Computed values

crystal & space group & method & density [g/cm³] & mean distance to the nearest neighbour [Å] & lattice constant a [Å] & lattice constant b [Å] & lattice constant c [Å] & β of the conventional cell [°] \\
\hline
NaCdClBr$_2$ & #11 & r²SCAN & 3.902 & 2.693 & 7.170 & 4.083 & 9.906 & 104.0 \\